Simulation summary

Formula; Space group; Case; Theory; Eb^exc of the direct-exciton ground state [eV]; Refractive index n at 589 nm with electron-hole interaction
Mg2PN3; Cmc21; +2.4% uniaxial strain along [010], other dimensions held; HSE06+BSE; 0.600; 2.120